1. In$_{4}$N$_{2}$PAs (#82), +3% (001) biaxial strain, out-of-plane dimension fixed: PET-OMAD-S (machine-learned potential) (remark: without LO-TO splitting) highest phonon wavenumber at q = 0 (without LO–TO splitting) 464 cm^-1
2. NaAlSnTeSe3 (P1): PBEsol harmonic mean of the directional hole effective masses 1.473 m0, Hill-averaged shear modulus G$_{H}$ 7.98 GPa, Hill-averaged Young's modulus 20.79 GPa, highest zone-center phonon frequency of the computed cell 374.7 cm^-1, mixing energy relative to NaAlSnSe$_{4}$ and NaAlSnTe$_{4}$ in the I$\bar{4}$ structure 1.025 meV/atom, Poisson's ratio (Voigt–Reuss–Hill average) 0.302
3. half-Heusler TiIrAs: mBEEF calculated band gap E$_{g}$ 0.89 eV
4. AgNi$_{2}$AlO$_{4}$ (#121), (110) in-plane biaxial strain of +2.4%: PBEsol magnetic moment per atom 0.50 μB/atom
5. VHfS$_{4}$ (#187), same cell size and shape as WHfS$_{4}$: MS-B86bl magnetic moment per atom 0.17 μB/atom
6. Na$_{4}$Ni$_{3}$Pd$_{3}$ (#8): SOGGA magnetic moment per atom 0.16 μB/atom
7. CdMgSSe (P3m1): r²SCAN+D3(BJ) low-frequency dielectric constant 7.6
8. Ga2Al3P4As (Imm2), +1.2% biaxial strain in the (010) plane: PBEsol volume 21.1 Å³/atom
9. Cu$_{4}$TiTe$_{4}$ (#121): PBEsol electron effective mass 0.80 m0
10. Ba2Ag8ZnHg (P-6m2): HSE06 formation energy per atom -0.19 eV/atom
11. MnSi2 (P6422): r²SCAN formation energy per atom -0.14 eV/atom
12. Hf4CN3 (Cmmm): r²SCAN Debye characteristic temperature from elastic data 536.9 K
13. CoNi$_{2}$Fe$_{3}$ (#12): PBEsol volume 10.8 Å³/atom
14. LaAg5 (P6/mmm): LDA volume 19.7 Å³/atom
15. Be$_{3}$ZnS$_{2}$Se$_{2}$ (#160), (0001) in-plane biaxial strain of -4.5%: r²SCAN cell parameter a 3.473 Å, c lattice constant 36.60 Å, calculated density 4.098 g/cc, average distance from each atom to its closest neighbor 2.152 Å, minimum first-shell coordination distance d$_{min}$ of Be 2.092 Å, longest center-to-vertex distance in the Be coordination polyhedron 2.215 Å
16. Nb2CSb MAX phase (P63/mmc): SevenNet-0 (machine-learned potential) volume 16.2 Å³/atom
17. CaCu2Ag2 (I4/mmm): PBEsol elastic stiffness c33 121.7 GPa, elastic stiffness c44 28.71 GPa, direction-averaged Drude plasma frequency 5.598 eV, bare in-plane plasma frequency ω$_{p}$,ab 5.435 eV, ħω_p,c 5.912 eV, (ρλ)_avg over directions 12.61 10⁻¹⁶ Ω m²
18. Pb$_{2}$TeCl$_{2}$ (#166): optB88-vdW volume 33.3 Å³/atom
19. MgSc2Te4 (R-3m): HSE06+D3 calculated band gap E$_{g}$ 1.63 eV
20. CaZnPN (#129): HSE03 calculated band gap E$_{g}$ 0.00 eV
21. Mg$_{2}$Rh$_{4}$AlSi (#123): WC near-Fermi-level density of states (DOS, window half-width ≈ 0.2 eV) 0.181 states/eV per atom
22. KLi$_{2}$SeCl (#107): PBEsol calculated band gap E$_{g}$ 2.67 eV
23. TiCu$_{2}$Pd (#123): HISS volume 14.4 Å³/atom
24. AuCu$_{4}$In (#216): PBEsol lowest zone-centre optic mode frequency (negative when imaginary) 70.83 cm^-1